Crystal; Symmetry; Case; Method; Remark; Result
CaMgCo4S8; F-43m; -; DFT (LDA); doubtful; hole mass (harmonic mean over directions) 1.667 m_e
FeB-type HfSi(010); -; slab thickness = 7.6 Å; DFT-PBE; -; work function 3.60 eV
ZrMo2O8; P-3m1; -; r2SCAN+D3(BJ); -; hole mass (harmonic mean over directions) 2.854 m_e
Cs3CuAu2Zr3N6; C222; -; DFT-PBE; doubtful: the cell and its end members may not have kept one structure; energy of mixing from CsCuZrN2 and CsAuZrN2 in the P-4m2 structure -6.657 meV/atom
HfZrO4; Cmmm; Cu-for-Zr substitution (Cu_Zr), 1 out of 4; DFT-PBEsol; doubtful: the moment doesn't fit the electron count, so bands are partly filled on this k-mesh; "computed widest gap near the Fermi level 3.091 eV; computed gap between filled and empty levels 0.000 eV"
WGeSi(100); I4mm; slab thickness = 4.9 Å; revPBE; doubtful: it includes the strain energy of another functional's geometry; surface energy 1.96 J/m²
MoSnSi(0001); P3_212; slab thickness = 11.7 Å; DFT-PBEsol; -; "mean distance to the nearest neighbour 2.583 Å; distance between the film's outermost nuclei 9.984 Å; shortest distance between two atoms 2.452 Å"
FeCo3; P4/mmm; neutral Fe vacancy (V_Fe), 32-atom supercell, Co-rich conditions; PET-OMat-S (machine-learned potential); -; formation energy 1.80 eV